Computed values

| Compound | Case | Method | Remark | Result |
|---|---|---|---|---|
| hydroxylated α-Al2O3(0001) (15.3 bridging OH/nm²) | surface Al atom (bonded to 6 O; 1.2 Å below the surface's top heavy atom; one of 7 alike) | r2SCAN ΔSCF on r2SCAN+rVV10 geometries | its calibration, in a metal, may not carry over | Al 2p3/2 core-electron binding energy (CEBE) relative to vacuum after calibration to a single measured line 77.80 eV |
| bare (110) face of NiAl | surface Al atom (bonded to 6 Ni and 4 Al, and to Co of the adsorbate; level with the adsorbate-free surface's top heavy atom) beside intact adsorbed Co(CO)3(NO), coverage = 1.08/nm2 | RPBE ΔSCF on r2SCAN+rVV10 geometries | its lab check passed, but had no case like this; its calibration, in a metal, may not carry over | aluminum 2p3/2 electron binding energy below the Fermi level after calibration against a single experimental peak 72.46 eV |
| bare RuAl(110) | surface Al atom (bonded to 6 Ru and Al, and to F of the adsorbate; 0.2 Å above the adsorbate-free surface's top heavy atom; one of 2 alike) beside intact adsorbed MoF6, coverage 1.00 per nm² | PBEsol ΔSCF on r2SCAN+rVV10 geometries | its lab check passed, but had no case like this; partly dissociated, with a bond stretched by over 18%; its calibration, in a metal, may not carry over; at best metastable, as a reacted form is lower | aluminum 2p3/2 electron binding energy below the Fermi level after calibration against a single experimental peak 72.37 eV |
| bare AlN(10-10) | surface Al atom (bonded to 4 N, and to In of the adsorbate; 1.0 Å below the adsorbate-free surface's top heavy atom) beside intact adsorbed InMe3, coverage 1.08 per nm² | r2SCAN ΔSCF on r2SCAN+rVV10 geometries | its lab check passed, but had no case like this; partly dissociated, with a bond stretched by over 18%; its calibration, in a metal, may not carry over; at best metastable, as a reacted form is lower | Al 2p3/2 core-level binding energy (CLBE, from the surface's pre-adsorption vacuum level, aligned to one measured peak) 77.61 eV |
| dehydrated a-SiO2 (strained, exposed Si sites, 1.4 free OH nm⁻²) | Al atom (bonded to 3 Cl, and to O of the surface) of intact adsorbed AlCl3, coverage = 0.69/nm2 | PBEsol ΔSCF on r2SCAN+rVV10 geometries | its lab check passed, but had no case like this; one small patch, and a learned potential made the glass; the surface is metastable, as it has a lower form; its calibration, in a metal, may not carry over; at best metastable, as a reacted form is lower | Al 2p3/2 core-level binding energy (CLBE, from the surface's pre-adsorption vacuum level, aligned to one measured peak) 80.57 eV |